Y,Ga-codoped polar orthorhombic (Pca2_1) ZrO2 with Y on 6.25% and Ga on 6.25% of the cation sites and compensating vacancies on 3.12% of the O sites, stress-free, one quasi-random Zr28Y2Ga2O62 cell by r²SCAN+rVV10 (remark: not checked against measurements) -> mean optical dielectric constant 4.89
polar orthorhombic (Pca21) Hf0.5Zr0.5O2 with Y on 6.25% of the cation sites, Ga on 6.25% of the cation sites and compensating vacancies on 3.12% of the O sites, stress-free, one quasi-random Hf14Zr14Y2Ga2O62 cell by DFT-LDA (remark: not checked against measurements) -> mean optical dielectric constant 5.16
polar orthorhombic ZrO2 (space group Pca2_1) with 6.25% of the cations replaced by La and 3.12% of the anions replaced by F, stress-free, one quasi-random Zr30La2O62F2 cell by DFT (PBEsol) (remark: not checked against measurements) -> mean optical dielectric constant 5.40
tetragonal (P42/nmc) HfO2 with N on 3.12% of the anion sites and compensating vacancies on 1.56% of the O sites, clamped to the polar phase's (111) plane at +2% biaxial strain, in its own lowest orientation, Hf32O61N2 cell by DFT (PBEsol) (remark: not checked against measurements; the tetragonal cell is distorted, and is tetragonal only on average) -> mean optical dielectric constant 5.22
polar orthorhombic HfO2 (space group Pca2_1) with 3.12% of the cations replaced by Sc and 1.56% of the anions replaced by H, stress-free, one quasi-random Hf31ScO63H cell by DFT-LDA (remark: not checked against measurements) -> mean optical dielectric constant 5.17
monoclinic (P21/c) Hf0.5Zr0.5O2 with Al on 18.8% of the cation sites and compensating vacancies on 4.69% of the O sites, stress-free, one quasi-random Hf13Zr13Al6O61 cell by DFT-LDA (remark: not checked against measurements) -> mean optical dielectric constant 4.81
tetragonal (P42/nmc) ZrO2 co-doped with 6.25 at.% Sc and 6.25 at.% Ta (cation basis), stress-free, one quasi-random Zr28Sc2Ta2O64 cell by DFT-LDA (remark: not checked against measurements) -> mean optical dielectric constant 5.60
Hf0.5Zr0.5O2 in the tetragonal P42/nmc structure with Ba replacing 3.12% of the cations, charge-balanced by vacancies on 1.56% of the O sites, clamped to the polar phase's (111) plane at -2% biaxial strain, in its own lowest orientation, one quasi-random Zr16Hf15BaO63 cell by DFT (PBEsol) (remark: not checked against measurements; the tetragonal cell is distorted, and is tetragonal only on average) -> mean optical dielectric constant 5.20
polar orthorhombic (Pca21) ZrO2 with Ca on 3.12% of the cation sites and Ta on 6.25% of the cation sites, stress-free, one quasi-random Zr29Ta2CaO64 cell by r²SCAN+rVV10 (remark: not checked against measurements) -> mean optical dielectric constant 5.06
Hf0.5Zr0.5O2 in the tetragonal P42/nmc structure with Sc replacing 12.5% of the cations, charge-balanced by vacancies on 3.12% of the O sites, clamped to the polar phase's (001) plane at 0% biaxial strain, in its own lowest orientation, one quasi-random Hf14Zr14Sc4O62 cell by DFT-LDA (remark: not checked against measurements) -> mean optical dielectric constant 5.30
t-phase HfO2 (space group P42/nmc) with 6.25 cation% Sn, clamped to the polar phase's (111) plane at 0% biaxial strain, in its own lowest orientation, one quasi-random Hf30Sn2O64 cell by r²SCAN+rVV10 (remark: not checked against measurements; the tetragonal cell is distorted, and is tetragonal only on average) -> mean optical dielectric constant 4.71
P21/c monoclinic ZrO2 with cation-site Ga (12.5%) and anion-site F (6.25%), stress-free, one quasi-random Zr28Ga4O60F4 cell by r²SCAN+rVV10 (remark: not checked against measurements) -> mean optical dielectric constant 4.65